CsAgBr2 in Cmcm, electrons
functional: HSE06 with spin–orbit coupling
thermoelectric power (TEP) at 600 K with doping of 1e+18 per cubic centimetre: -437 μV/K
thermoelectric power (TEP) at 600 K with doping of 1e+19 per cubic centimetre: -244 μV/K
thermoelectric power (TEP) at 600 K with doping of 1e+20 per cubic centimetre: -88 μV/K